DFT results

LAK predicts that trigonal MgZn₂SSe₂ in P3m1 (remark: doubtful: it includes the strain energy of another functional's geometry) has a formation energy of -0.83 eV/atom.
r2SCAN+SOC gives monoclinic Sc₂MoC₂ in C2/c a formation energy of -0.63 eV/atom.
rMS-RPBEl predicts that orthorhombic LaRuC₂ in Cmcm (remark: doubtful: it includes the strain energy of another functional's geometry) has a formation energy of -0.21 eV/atom.
SevenNet-0 (machine-learned potential) gives cubic V₆RuPd in Pm3̄ a formation energy of -0.23 eV/atom.
DFT (r2SCAN) gives trigonal In₃As₂ in P3̄m1 a formation energy of -0.08 eV/atom.
DFT (PBEsol) predicts that hexagonal BaY in P6₃/mmc has a formation energy of 0.26 eV/atom.
rVV10 gives monoclinic scandium oxyiodide (ScOI) in C2/m a formation energy of -2.84 eV/atom.
DFT (LDA) predicts that Sr2Pb4Sb3As in Cm (remark: doubtful: it includes the strain energy of another functional's geometry) has a formation energy of -0.44 eV/atom.
DFT (r2SCAN) gives trigonal W₂Mo₂S₇Se in P3m1 (remark: doubtful: it includes the strain energy of another functional's geometry) a formation energy of -0.91 eV/atom.
DFT (r2SCAN) gives orthorhombic CaLaFe₂C₂ in Imma a formation energy of -0.04 eV/atom.
SCAN+rVV10 gives rhombohedral Ga₃B₂NP₄ in R3m a formation energy of -0.24 eV/atom.
DFT (PBEsol) predicts that trigonal Sb₃AlN₃P in P3m1 has a formation energy of 0.17 eV/atom.
DFT (LDA) gives cubic Li₃SeF in Pm3̄m a formation energy of -1.99 eV/atom.
vdW-DF-cx gives hexagonal Mg₆PdIn₂ in P6̄2m a formation energy of -0.26 eV/atom.
DFT (LDA) predicts that tetragonal Ti₃C₂N in I4/mmm has a formation energy of -1.41 eV/atom.
DFT (PBEsol) predicts that trigonal Zn₂C in P3̄m1 has a formation energy of 0.95 eV/atom.
PET-MAD-S 1.6 (machine-learned potential) predicts that tetragonal ZrGa₂Ge in P4/mmm (remark: doubtful: it relaxed to a cell whose proportions differ from the given one's by over 8%) has a formation energy of -0.39 eV/atom.
optB86b-vdW gives trigonal Ga₂AlP₂As in P3̄m1 a formation energy of -0.15 eV/atom.
rev-vdW-DF2 predicts that monoclinic CsK₂Tl₂H₅ in C2/m (remark: doubtful: it includes the strain energy of another functional's geometry) has a formation energy of 0.02 eV/atom.
r2SCAN+D3(BJ) gives tetragonal InAl₂PAs₂ in I4̄m2 a formation energy of -0.54 eV/atom.
rev-vdW-DF2 predicts that tetragonal Tl₂CdF₄ in I4/mmm has a formation energy of -1.97 eV/atom.
hybrid DFT (HSE06) gives Nb2CrRu in Fm-3m (remark: doubtful: it includes the strain energy of another functional's geometry) a formation energy of -0.09 eV/atom.
TPSS gives orthorhombic BeGePAs in I2₁2₁2₁ (remark: doubtful: it includes the strain energy of another functional's geometry) a formation energy of -0.24 eV/atom.
DFT (PBEsol) predicts that hexagonal Ti₂Hf₃CN₄ in P6̄m2 has a formation energy of -1.23 eV/atom.